Ru7Co [P4/mmm], +0.8% uniaxial strain along [001] / DFT-r2SCAN / D(E) averaged from about 0.2 eV below to about 0.2 eV above E$_F$ 1.094 states/eV per atom / energy difference ΔE with respect to the unstrained lattice 0.959 meV per atom / uniaxial stress (tension positive) 2.933 GPa